## InS in P-6m2, #187, ultrathin sheet, thickness of 3 layers
HSEsol results
IP: 6.49 eV

## Ti2CoCuSb2 in R3m
MACE-MPA-0 (machine-learned potential) results
average volume per atom: 17.5 Å³ per atom

## WSeTe in P3m1, #156, Sc substitutional on W (site 1 of 4), substitution level 1/12
PBE+D3(BJ) results
unit-cell parameter a: 3.424 Å
unit-cell parameter c: 26.22 Å
average of the 6 shortest interatomic distances from the doping site: 2.665 Å
volume change per atom: 1.529 %

## (11-20)-oriented ordered Ga0.6Al0.4As surface in R3m, #160, d_slab = 4.1 Å
DFT-PBE results
average distance from each atom to its closest neighbor: 2.430 Å
distance between the top and bottom atomic planes of the slab: 2.556 Å
shortest nearest-neighbor distance: 2.420 Å